r²SCAN run on Au₃In₄Sb₂ (space group Immm, no. 71) finished: E_form = -0.17 eV per atom
HSE run on F₆PdZr (space group R3̄, no. 148), neutral Pd-site vacancy, 32-atom simulation cell finished: DOS within ~0.4 eV of E_F = 0.230 states/eV per atom
GGA-PBEsol run on S₃Se₂Zn₅ (space group Imm2, no. 44), (100)-oriented surface, 3.9 Å thin film finished: ionization potential = 5.96 eV
TM run on Sr2CuO3 (space group Immm) finished: DOS within ~0.4 eV of E_F = 0.129 states/eV per atom